Calculated properties

Crystal, Space group, System, Method, Remark, Net spin on the atom (in its Voronoi cell) [electrons]
monoclinic HfO₂, No. 14, "complex of carbon on the oxygen site and tin on the hafnium site, charge +1, spin 1/2, on the O site with 3 Hf at a mean 2.08 Å, about C1 symmetry, nucleus: Hf with 6 O at 2.04 to 2.17 Å and 1 C at 2.33 Å, 2.33 Å from the atom with the most spin", DD-PBE0 on HSE06 geometries, this charge is never the stable one, 0.083